Computed values

| crystal | symmetry | case | functional | remark | result |
|---|---|---|---|---|---|
| InSc₂ | P6₃/mmc | - | SCAN | - | mean density of states in a window of roughly ±0.2 eV centred on EF 1.265 states/eV per atom |
| Ti₃CN₂ | P-3m1 | +1.5% equibiaxial strain in (11-20) | LAK | doubtful: the k-mesh, or the interpolation on it, may be too coarse | mean density of states in a window of roughly ±0.2 eV centred on EF 0.385 states/eV per atom |
| ordered AgCl₀.₅I₀.₅ | Amm2 | - | DFT (LDA) | doubtful | mean density of states in a window of roughly ±0.2 eV centred on EF 0.045 states/eV per atom |
| Pt2Mo-type VNi2 | Immm | -0.75% biaxial strain in the (010) plane | DFT-PBE | - | mean density of states in a window of roughly ±0.2 eV centred on EF 0.834 states/eV per atom; average vF 3.610 10⁵ m/s |